Calculated properties

Hf₆C (space group P3̄1m, no. 162) by OFR2 (remark: doubtful: the average over energy may be far from the value at the Fermi level itself, and can even change the other way) → near-Fermi-level density of states (DOS, window half-width ≈ 0.4 eV) 0.776 states/eV per atom
La₂SnGe₂ (space group P4/mbm, no. 127), Sn_Ge⁰ center, calculated in a cell of 30 atoms by DFT-r2SCAN → near-Fermi-level density of states (DOS, window half-width ≈ 0.4 eV) 0.429 states/eV per atom